Simulation summary

With vdW-DF-C09, we obtain for marcasite-type CoSb2 a cell volume per atom of 20.0 Å^3/atom.

Calculations on NaYSi2O6 (P4/mmm, #123) with SevenNet-l3i5 (machine-learned potential) yield a cell volume per atom of 9.3 Å^3/atom.